We ran rSCAN on 4H-germanium (pressure: 8 GPa) and found that its H − H$_{diamond}$ is 10.69 meV per atom.